revPBE gives α-strontium(001) (thickness t = 18.0 Å) (remark: doubtful: it includes the strain energy of another functional's geometry) a surface energy per unit area of 0.31 J m⁻².
PET-OMat-S (machine-learned potential) predicts that CrTiSe2(11-20) in P-3m1 (thickness t = 3.6 Å) has a surface energy per unit area of 0.30 J m⁻².
PET-MAD-S 1.6 (machine-learned potential) predicts that NbTaC(11-20) in P3m1 (thickness t = 6.2 Å) has a surface energy per unit area of 3.58 J m⁻².
DFT (PBEsol) gives the (11-20) surface of BeCdSSe in R3m (5.8 Å film) a surface energy per unit area of 0.43 J m⁻².
DFT (r2SCAN) gives rock-salt titanium nitride(110) in Fm-3m (thickness t = 4.5 Å) a surface energy per unit area of 3.13 J m⁻².
DFT (PBE) gives rock-salt cesium fluoride(110) in Fm-3m (thickness t = 17.1 Å) (remark: doubtful: it includes the strain energy of another functional's geometry) a surface energy per unit area of 0.22 J m⁻².
DFT (LDA) predicts that the (11-20) surface of B2NP in R3m (13.0 Å film) (remark: doubtful: it includes the strain energy of another functional's geometry) has a surface energy per unit area of 0.72 J m⁻².
PET-MAD-S 1.6 (machine-learned potential) gives a (010)-oriented surface of tantala (Ta2O5) in Cmmm (thickness t = 19.7 Å) a surface energy per unit area of 0.77 J m⁻².
DFT (PBEsol) predicts that the (11-20) surface of TiNbAlC in P-3m1 (6.1 Å film) has a surface energy per unit area of 2.75 J m⁻².
DFT (PBE) predicts that the (001) surface of CoPtNi in P2/m (19.2 Å film) has a surface energy per unit area of 1.37 J m⁻².
r2SCAN+D3(BJ)-ATM gives the (010) surface of Nb2AsP in Pc (19.1 Å film) a surface energy per unit area of 2.23 J m⁻².
DFT (r2SCAN) predicts that the (10-10) surface of Mg2CdO3 in P-3m1 (10.8 Å film) has a surface energy per unit area of 2.60 J m⁻².
DFT (PBEsol) gives InYN2(100) in P4/nmm (thickness t = 6.9 Å) (remark: doubtful: it includes the strain energy of another functional's geometry) a surface energy per unit area of 1.86 J m⁻².
PET-MAD-S 1.6 (machine-learned potential) predicts that the (110) surface of TiNbRu2 in Fm-3m (8.8 Å film) has a surface energy per unit area of 2.37 J m⁻².
DFT (PBE) predicts that the (110) surface of PdNiGeSi in Pmm2 (4.7 Å film) has a surface energy per unit area of 0.67 J m⁻².
MACE-MPA-0 (machine-learned potential) gives the (100) surface of Ni2GeSi in P21 (4.6 Å film) a surface energy per unit area of 0.79 J m⁻².
DFT (r2SCAN) predicts that the (100) surface of Ti2SiGe in C2/m (4.3 Å film) (remark: doubtful: it includes the strain energy of another functional's geometry) has a surface energy per unit area of 0.92 J m⁻².
CHGNet 0.3.0 (machine-learned potential) gives the (11-20) surface of RuNi in R-3m (7.8 Å film) a surface energy per unit area of 1.81 J m⁻².
DFT (PBEsol) gives the (110) surface of Zr5Te4 in I4/m (22.8 Å film) a surface energy per unit area of 0.59 J m⁻².
DFT (PBEsol) gives CuNi(11-20) in P-6m2 (thickness t = 8.6 Å) a surface energy per unit area of 2.38 J m⁻².
DFT (r2SCAN) predicts that NiCoSi4(110) in I41/amd (thickness t = 7.5 Å) (remark: doubtful: it includes the strain energy of another functional's geometry) has a surface energy per unit area of 1.73 J m⁻².
SevenNet-0 (machine-learned potential) gives a (11-20)-oriented surface of yttrium orthoaluminate (YAlO3) in R-3c (thickness t = 10.5 Å) a surface energy per unit area of 1.19 J m⁻².
DFT (PBE) gives the (110) surface of MnPtSb in F-43m (11.0 Å film) a surface energy per unit area of 1.01 J m⁻².
DFT (PBE) predicts that Zn2Hg2Se2TeS(11-20) in R3m (thickness t = 6.4 Å) has a surface energy per unit area of 0.13 J m⁻².